First-principles data

Q: What does DFT (PBE) give for CsHg$_{2}$AlS$_{4}$ in I$\bar{4}$2d, #122?
A: The volume is 33.9 Å³ per atom.

Task: estimate the r2SCAN+rVV10 result for KVMoO$_{6}$ in P$\bar{1}$, #2.
Answer: shear modulus 17 GPa and Young's modulus 43 GPa

Task: estimate the r2SCAN meta-GGA result for Zr$_{2}$Cu$_{4}$Ga in R$\bar{3}$m, #166.
Answer: density 7.85 g/cm³, cohesive energy 4.48 eV/atom and states at Fermi level 0.71 per eV per atom

Q: What does r2SCAN meta-GGA give for Li$_{2}$BaW$_{2}$O$_{8}$ in P$\bar{3}$, #147?
A: The formation energy is -2.59 eV per atom.

Task: estimate the DFT (PBE) result for Li$_{3}$FeO$_{4}$ in Pmn2$_{1}$, #31.
Answer: formation energy -1.66 eV per atom

Q: What does r2SCAN+U give for Mo$_{3}$O(P$_{2}$O$_{7}$)$_{2}$ in Pmmn, #59?
A: The formation energy is -2.23 eV per atom.

Task: estimate the r2SCAN+U result for NiCr$_{2}$GeO$_{6}$ in R3, #146.
Answer: density 5.72 g/cm³ and energy above competing phases 30 meV/atom

Task: estimate the r2SCAN meta-GGA result for K$_{3}$FeAs$_{2}$ in Ibam, #72.
Answer: density 2.95 g/cm³, energy above competing phases 20 meV/atom and cohesive energy 2.60 eV/atom

Measurements on MgNi2 (MgNi2 type (C36), P63/mmc) find a formation enthalpy of -55.3 kJ/mol (298 K).
Q: What does r2SCAN meta-GGA give for MgNi$_{2}$ in Fd$\bar{3}$m, #227?
A: The formation energy is -0.16 eV per atom.

Q: What does r2SCAN meta-GGA give for CaGa$_{2}$Ge$_{2}$ in I4/mmm, #139?
A: The formation energy is -0.22 eV per atom.

Task: estimate the LAK result for KNaLiP in P2$_{1}$/m, #11.
Answer: formation energy -0.52 eV per atom

Task: estimate the r2SCAN+rVV10 result for Rb$_{2}$PtC$_{4}$ in P$\bar{3}$m1, #164.
Answer: formation energy 0.15 eV per atom

Task: estimate the r2SCAN+rVV10 result for FeVO$_{3}$ in P6$_{3}$/mmc, #194.
Answer: volume 10.3 Å³ per atom

Task: estimate the r2SCAN+rVV10 result for NbTe$_{3}$Br$_{6}$ in P1, #1.
Answer: density 4.69 g/cm³ and cohesive energy 2.95 eV/atom

Task: estimate the r2SCAN+U result for cubic CeMn3Rh4O12 in Im-3.
Answer: net magnetic moment 0.25 μB per atom

Task: estimate the r2SCAN meta-GGA result for Na$_{3}$ScF$_{6}$ in Fm$\bar{3}$m, #225.
Answer: formation energy -3.40 eV per atom